Q: What does scalar-relativistic r2SCAN give for an isolated system of one neutral zinc atom and one neutral gold atom (lowest-energy state found, ratio of the interatomic potential to the unscreened nuclear repulsion) (remark: not checked against measurements)?
A: The Coulomb screening factor for atoms 0.35 Å apart is 0.0846, the Coulomb screening factor for atoms 0.4 Å apart is 0.0660, the Coulomb screening factor for atoms 0.45 Å apart is 0.0524, the Coulomb screening factor for atoms 0.5 Å apart is 0.0418, the Coulomb screening factor for atoms 0.6 Å apart is 0.0264 and the Coulomb screening factor for atoms 0.7 Å apart is 0.0170.

Task: estimate the ωB97M-V//ωB97X-D3(BJ) result for the gas-phase ion-pair formation e⁻ + Bi(SiH3) → Bi⁺ + SiH3⁻ + e⁻ (remark: not checked against measurements; an atom's spin-orbit lowering may be too small).
Answer: thermochemical threshold Eth(0 K) 7.84 eV

Q: What does r2SCAN give for one H substituting for O in amorphous In-Ga-Zn oxide (In:Ga:Zn = 4:1:1) (site-averaged value) (remark: a learned potential made the glass; not checked against measurements; leaves out levels buried in the valence band, so may be too shallow; some of its traps are shallow in r2SCAN, and may ionise in a larger cell)?
A: The filled Kohn-Sham defect level relative to the conduction band minimum, charge -1 is -0.16 eV.

Q: What does HSE06-D3(BJ)//r2SCAN+rVV10 give for a full inhibitor layer of acetic acid (bound by AcOH + OH* → C2H3O2* + H2O) on a-Al₂O₃ slab with 7.2 surface OH per nm² (supercell area 1.11 nm², surface density 5.4 molecules per nm²) (remark: r2SCAN+rVV10 missed its lab check on layers' densities and losses; one patch of a glass that a learned potential made; the full layer is unfavourable at 200 °C and 100 Pa; the slab has a lower form)?
A: The mean ΔE_rxn per molecule is -0.33 eV and the reaction energy of putting back the most weakly held molecule is 0.07 eV.

Task: estimate the ωB97M(2)//PBE0-D3(BJ) result for the gas-phase reaction AlH2F → AlH + HF (remark: not checked against measurements).
Answer: ΔH^‡(298 K), single step 334.9 kJ mol⁻¹

Q: What does RPBE on rescaled r2SCAN geometries give for an additional H atom in a-Ta₄N₅ (average over simulation cells, zero-point energy not included) (remark: not checked against measurements; a learned potential made the glass)?
A: The solution energy E_sol at the lowest-energy site (per atom, referenced to H₂ gas) is -0.14 eV.

Task: estimate the PBE0-D3(BJ)//ωB97X-D3(BJ) result for the reaction HfF₄(CO)(g) → HfF₄(g) + CO(g) (remark: not checked against measurements).
Answer: ΔE_diss(0 K) 0.29 eV

Task: estimate the r2SCAN+rVV10 result for a bilayer heterojunction with a WS₂ top layer and a polar CuGaP₂Se₆ bottom layer (2×2 stacked on 1×1, lattice mismatch accommodated by straining the polar layer, polarized away from WS₂ with its Cu on the far side) (remark: not checked against measurements).
Answer: interlayer binding energy 16.24 meV Å⁻², vertical distance between the nearest atomic planes of adjacent layers 3.430 Å, ΔV (vacuum above minus vacuum below) -0.382 V and net electron transfer from the polar layer into WS₂ 1.00 ×10¹² cm⁻²

Q: What does transition-state theory on HSE06-D3(BJ)//r2SCAN+rVV10 give for the reaction O-GaMe2* + H2O + H2O → O-GaMe(OH)* + CH4 + H2O (co-reactant's ligand exchange; following O-H* + GaMe3 → O-GaMe2* + CH4; the grafted Ga is bonded to one O and one OH of the surface) on hydroxylated (101) surface of α-cristobalite SiO₂, 4.9 OH nm⁻², all single silanols (A = 1.63 nm² per surface cell) (remark: r2SCAN+rVV10 missed its lab check on barriers)?
A: The lg(k/s⁻¹), adsorbed state → TS, at 100 °C is -2.6, the lg(k/s⁻¹), adsorbed state → TS, at 200 °C is 0.6, the lg(k/s⁻¹), adsorbed state → TS, at 300 °C is 2.7 and the lg(k/s⁻¹), adsorbed state → TS, at 400 °C is 4.1.

Q: What does r2SCAN + Landauer transport give for the Σ3 (111)[1-10] symmetric tilt grain boundary in rock-salt ZrN (remark: this method missed its lab check on pure metals' clean boundaries; may not be converged)?
A: The RA is 0.688 fΩ m², the ⟨R⟩, average electron reflection probability is 44.5 % and the Landauer conductance per unit area is 0.6472 ×10¹⁵ S/m².

Q: What does PBEsol give for wurtzite GaN with La on 8.33% of the cation sites ((0001) film at 0% biaxial strain, one quasi-random Ga44La4N48 cell) (remark: not checked against measurements)?
A: The squared thickness-mode coupling factor k_t² is 2.3 %.

Q: What does r2SCAN+rVV10 with HSE06 band edges give for F on Sb's site in AlSb (F-43m) (with the pure elements as reservoirs) (remark: not checked against measurements)?
A: The formation energy with the Fermi level at midgap is -1.56 eV and the equilibrium charge state for a mid-gap Fermi level is 0.00 e.

Q: What does PBEsol ΔSCF on r2SCAN+rVV10 geometries give for a C atom (bonded to 3 H and N; one of 3 alike) of intact adsorbed NMe3 on bare (001) surface of C54-TiSi₂ (surface concentration Γ = 0.64 nm⁻²) (remark: its lab check passed, but had no case like this; the thin slab distorts; the surface is metastable, as it has a lower form)?
A: The C 1s core-level binding energy relative to EF (calibrated against one experimental peak) is 286.20 eV.

Q: What does transition-state theory on r2SCAN+rVV10 (no better than guessing on published processes) give for the initial uptake of MoF6 with no inhibitor on Ru(0001), with a quarter layer of O in hcp hollows (2×2) versus amorphous Si3N4 with 4.3 NH2 and 4.3 NH per nm² (precursor partial pressure 10 Pa) (remark: this method missed its lab check on sticking probabilities; first steps on ideal surfaces, not a film's selectivity; one patch of a glass that a learned potential made; the limits are for a further step that takes 1 s or no time; the slab has a lower form; this approach missed its lab check on selectivity)?
A: The lower limit of log10 of the uptake rate on O-covered Ru over that on Si3N4 (400 °C) is -1.2, the lower limit of log10 of the uptake rate on O-covered Ru over that on Si3N4 (550 °C) is -2.9, the upper limit of log10 of the uptake rate on O-covered Ru over that on Si3N4 (400 °C) is 1.0 and the upper limit of log10 of the uptake rate on O-covered Ru over that on Si3N4 (550 °C) is 1.7.

Task: estimate the LDA result for Gd-doped wurtzite Al₀.₈₃Sc₀.₁₇N with Gd on 4.17% of cation sites (0 GPa, one Al₃₈Sc₈Gd₂N₄₈ quasirandom supercell, spatially uniform +P to −P switching through P6_3/mmc).
Answer: spontaneous polarization Ps (half the switched charge along c) 121.1 μC/cm²

Q: What does ωB97X-D3(BJ) give for the gas-phase ligand exchange BCl3 + SiH3N(CH3)2 → BCl2N(CH3)2 + SiH3Cl?
A: The change in entropy from reactants to products at 298 K and 1 bar is -11.8 J/(mol K) and the zero-point vibrational energy contribution to the heat of reaction is 4.5 kJ mol⁻¹.

Task: estimate the HSE06 on r2SCAN geometries result for an O atom (bonded to 1 Ga and 3 Zn; 3.07 Å from the defect) at an O vacancy (charge 0; the missing O was bonded to 1 Ga and 2 Zn; nearest metals Ga at 1.5 Å, Zn at 1.6 Å, Zn at 2.6 Å, Ga at 2.9 Å and Zn at 3.7 Å) in amorphous In-Ga-Zn-O (In:Ga:Zn = 1:3:6) (remark: such values missed their lab check; a learned potential made the glass; includes a lasting rearrangement of the glass).
Answer: C_Q (e²qQ/h) of ¹⁷O 3.17 MHz

Q: What does scalar-relativistic PBE0 give for an isolated system of one neutral rubidium atom and one neutral gold atom (lowest-energy state found, zero impact parameter, as a function of c.m. collision energy) (remark: not checked against measurements)?
A: The distance of closest approach r0 at E = 1000 eV is 0.713 Å and the distance of closest approach r0 at E = 3000 eV is 0.520 Å.

Task: estimate the RPBE//r2SCAN+rVV10 result for the reaction NH2* + H* → NH* + H2(g) (elimination from an adsorbed fragment; the group's H leaves with the other site's H) at two neighbouring top atoms (Al-NH2 and Al-H) on otherwise H-covered AlN(0001) (H on three top atoms in four, 1.00 nm² cell) (remark: not checked against measurements; the surface rearranged as it relaxed).
Answer: E_act 1.35 eV and Eb,rev referenced to the adsorbed products 0.83 eV

Q: What does ωB97M-V/SMD//B3LYP-D4 with 12 explicit outer waters give for CH₄N₂S binding to [In(H₂O)₆]³⁺ in water (giving [In(CH₄N₂S)(H₂O)₅]³⁺ + H₂O) (ligand, in any protonation state: thiourea) (remark: this method missed its lab check; the method's mean absolute error on like measurements is 1.8 log units; a structure keeps a stray imaginary mode)?
A: The log10 of the complex formation constant at 25 °C is 1.2 and the ΔG°_rxn(25 °C) is -7.0 kJ mol⁻¹.

Task: estimate the RPBE ΔSCF on r2SCAN+rVV10 geometries result for an F atom (bonded to C; one of 2 alike) of intact adsorbed CF2 on bare NiSi(010), in the setting Pnma, whose b is the shortest axis (coverage 0.89 per nm²) (remark: its lab check passed, but had no case like this; the thin slab distorts; the surface is metastable, as it has a lower form; at best metastable, as a reacted form is lower; a bond of the surface opens).
Answer: F 1s core-level binding energy relative to EF (calibrated against one experimental peak) 685.97 eV

Task: estimate the HSE06 on r2SCAN geometries result for a Zn atom (bonded to 4 O; 2.36 Å from the defect) at interstitial H (charge +1; as a hydroxyl; nearest metals Ga at 2.4 Å, Zn at 2.4 Å, In at 3.1 Å, Ga at 3.3 Å and Ga at 3.3 Å) in reduced-density amorphous InGaZnO₄ (ρ = 5.24 g cm⁻³) (remark: such values missed their lab check; a learned potential made the glass).
Answer: ⁶⁷Zn C_Q 34.2 MHz

Task: estimate the r2SCAN+rVV10 result for one Xe atom on free-standing graphene with a six-atom hole (one ring) whose 6 rim atoms are replaced by N (at the transition state for passing through).
Answer: highest harmonic vibrational frequency of the guest (sheet fixed) 142 cm^-1, harmonic frequency of the adsorbate's 2nd highest mode (frozen substrate) 139 cm^-1 and imaginary vibrational frequency along the pathway with the membrane atoms frozen 105 cm^-1

Task: estimate the ωB97M-V//ωB97X-D3(BJ) result for the gas-phase dissociation HfCp2H2⁻ → HfCp2H⁻ + H (remark: not checked against measurements; a ground state's spin is unsure).
Answer: dissociation energy at 0 K 3.27 eV

Task: estimate the transition-state theory on optB88-vdW//r2SCAN+rVV10 (no better than guessing on published processes) result for the initial uptake of W(CO)6 with no inhibitor on clean TiN(100) versus amorphous SiO₂ with a surface OH density of 4.1 per nm² (precursor partial pressure 10 Pa) (remark: r2SCAN+rVV10 missed its lab check on sticking probabilities; first steps on ideal surfaces, not a film's selectivity; one patch of a glass that a learned potential made; the limits are for a further step that takes 1 s or no time; the slab has a lower form; this approach missed its lab check on selectivity).
Answer: lower limit of lg(r_TiN(100)/r_SiO₂) at 150 °C 6.9, lower limit of lg(r_TiN(100)/r_SiO₂) at 250 °C 2.9, lower limit of lg(r_TiN(100)/r_SiO₂) at 350 °C 0.1, upper limit of lg(R_TiN(100)/R_SiO₂) at T = 150 °C 9.5, upper limit of lg(R_TiN(100)/R_SiO₂) at T = 250 °C 8.5 and upper limit of lg(R_TiN(100)/R_SiO₂) at T = 350 °C 7.8

Task: estimate the rev-vdW-DF2 result for the elementary step Mo(C₆H₆)(CO)₃* → Mo(C₆H₆)(CO)₂* + CO* on Mo(110) at an O precoverage of 11.4 nm⁻² (in-plane cell area 1.75 nm²) (remark: this method missed its lab check on clean surfaces' barriers; the layer has a lower arrangement that the search missed; the layer rearranges into a higher form than its reference, and a lower one may exist; the clean surface's cell may differ in width).
Answer: change in transition-state energy from the clean surface, with both energies relative to the gas 3.24 eV

Q: What does LDA give for wurtzite Al₀.₇₅Sc₀.₂₅N with Si on 2.08% of the cation sites and C on 2.08% of the anion sites (fully relaxed, single Al₃₅Sc₁₂SiCN₄₇ SQS) (remark: not checked against measurements)?
A: The unit-cell edge length a is 3.203 Å and the cell parameter c is 4.938 Å.

Q: What does ωB97M-V//ωB97X-D3(BJ) give for the gas-phase dissociative electron attachment e⁻ + SiF3(NHtBu) → SiF3⁻ + NHtBu (remark: not checked against measurements)?
A: The thermochemical threshold Eth(0 K) is 2.40 eV.

Task: estimate the RPBE on r2SCAN+rVV10 geometries result for single K adatom on free-standing pristine graphene (remark: the same calculation in r2SCAN+rVV10 missed its lab check).
Answer: Eb at the lowest-energy site, relative to the free atom (positive = bound) 0.89 eV and transition-state energy relative to the isolated atom, for passage through the sheet 14.34 eV

Task: estimate the r2SCAN-D4/SMD//B3LYP-D4 result for the aqueous reaction of HOCl with Ge(GeH₃)(OH)₂-GeH₃ (a model cluster for germanium) that oxidizes the Ge–Ge bond (extra explicit H2O: 3, etchant: 1 mol/L, reaction type: multistep oxidation) (remark: this method missed its lab check; B3LYP-D4 and ωB97M-V disagree, so the saddle may be misplaced; ωB97M-V's barriers for Ge and SiGe are far above those from measured etch rates).
Answer: Gibbs free energy of activation ΔG‡ at 25 °C for the greatest climb from the reactants or any previously reached minimum 55.3 kJ mol⁻¹ and per-bond log10 TST rate (rate in s⁻¹) for 1 M etchant at T = 25 °C 3.1

Q: What does LAK ΔSCF on r2SCAN geometries give for the metal atom (of those within 4 Å) whose 1s level changes most at interstitial H (charge +1) in amorphous In-Ga-Zn-O (In:Ga:Zn = 5:1:3) (remark: not checked against measurements; a learned potential made the glass; some sites aren't minima in HSE06; some sites include a lasting rearrangement of the glass)?
A: The dispersion (1 s.d.) of zinc 2p core-level shifts among the 6 such sites occupied by zinc is 0.18 eV.

Q: What does rev-vdW-DF2 give for the reaction SiHCl2* → SiCl2* + H* on Si-terminated tetragonal WSi2(112) (remark: not checked against measurements)?
A: The ΔE of reaction with adsorbates at infinite separation is -0.33 eV.